| Crystal | Method | Remark | Result |
|---|---|---|---|
| Ti_Mo defect in a free-standing 2H-MoTe2 monolayer | rev-vdW-DF2 | not checked against measurements | formation energy for charge state q = 0, with μ_Ti from hexagonal close-packed Ti and μ_Mo from body-centered cubic Mo -0.44 eV |
| Si on Se's site in free-standing monolayer 2H-WSe2 | r2SCAN+rVV10 | not checked against measurements | formation energy when neutral (from diamond-structure Si and solid Se) 3.16 eV |
| CN on S's site in free-standing monolayer 2H-MoS2 | rev-vdW-DF2 | a lower bound, as the guest's own compounds aren't counted; not checked against measurements | ΔHf of the neutral defect, Mo-rich, C referenced to graphite and N to N2 gas 2.24 eV; ΔHf of the neutral defect, S-rich, C referenced to graphite and N to N2 gas 3.58 eV |
| Al_W defect in a free-standing 2H-WS2 monolayer | rev-vdW-DF2 | a lower bound, as the guest's own compounds aren't counted; not checked against measurements | energy of formation when neutral, tungsten-rich, taking aluminum from its fcc crystal 3.10 eV; energy of formation when neutral, sulfur-rich, taking aluminum from its fcc crystal 0.61 eV |